Compound  Space group  Method  Remark  Result
LiSe8Sn4  F-43m, No. 216  isotropic Eliashberg theory in r²SCAN  -  isotropic Eliashberg T_c 0.6 K
B2Ir3Sm  P6/mmm, No. 191  DFT-r2SCAN  4f moments left out  magnetic moment per atom 0.00 Bohr magnetons per atom
AuBa2O3  C2/m, No. 12  r²SCAN, averaged at 300 K  -  ⟨m_h*⟩ 0.50 m0
KO4Pd2Rb3  Pmm2, No. 25  DFT-HSE06  -  computed bandgap energy 2.98 eV